First-principles data

GGA-PBE run on rock-salt TiC [Fm-3m, cubic] (remark: without LO-TO splitting) finished: maximum zone-center phonon frequency (no LO-TO splitting) = 515 cm⁻¹